Calculated properties

Task: estimate the GGA-PBEsol result for AlInPSb (Cc).
Answer: bulk modulus B0 61 GPa